Ac2Ir5B4 (Fmmm) was studied in DFT-r2SCAN, where its field gradient Vzz (Ac) equals -51.8 ×10²¹ V/m², its field gradient's asymmetry (Ac) equals 0.76, its field gradient Vzz (B) equals 0.55 ×10²¹ V/m², its field gradient's asymmetry (B) equals 0.65, its quadrupole coupling size (B) equals 0.541 MHz and its highest NQR line (B) equals 0.289 MHz.